With transition-state theory on rev-vdW-DF2//r2SCAN+rVV10, we obtain for the reaction SiCl2(g) + Cl* → SiCl3* (insertion in a surface bond) at a surface Si atom on Cl-passivated Si(001)-(2×1) with −1.5% biaxial in-plane strain (lateral cell area of 2.29 nm²) (remark: not checked against measurements) a log10 of the rate of crossing the barrier in s⁻¹ (from the gas at 1 Torr, per free site, 400 °C) of -0.7, a log10 of the rate of crossing the barrier in s⁻¹ (from the gas at 1 Torr, per free site, 600 °C) of -0.3, a log10 of the rate of crossing the barrier in s⁻¹ (from the gas at 1 Torr, per free site, 800 °C) of 0.1, a log10 of the rate of crossing the barrier in s⁻¹ (from the gas at 1 Torr, per free site, 1000 °C) of 0.4, a log10 of the rate constant of crossing the barrier in s⁻¹ (from the adsorbed state, 400 °C) of 8.3 and a log10 of the rate constant of crossing the barrier in s⁻¹ (from the adsorbed state, 600 °C) of 9.0.

With transition-state theory on r2SCAN+rVV10, we obtain for the reaction O-SiMe2(NMe2)* + H → O-SiMe(NMe2)* + CH4 (ligand's removal by a hydrogen atom; following O-H* + SiMe2(NMe2)2 → O-SiMe2(NMe2)* + HNMe2; the grafted Si is bonded to one O of the surface) on α-cristobalite SiO<sub>2</sub>(101) terminated by 4.9 non-geminal single silanol groups per nm² (lateral cell area of 1.63 nm²) (remark: not checked against measurements) a log10 of the rate of crossing the barrier in s⁻¹ (from the gas at 1 Torr, per free site, 100 °C) of -9.7, a log10 of the rate of crossing the barrier in s⁻¹ (from the gas at 1 Torr, per free site, 200 °C) of -6.5, a log10 of the rate of crossing the barrier in s⁻¹ (from the gas at 1 Torr, per free site, 300 °C) of -4.5 and a log10 of the rate of crossing the barrier in s⁻¹ (from the gas at 1 Torr, per free site, 400 °C) of -3.0.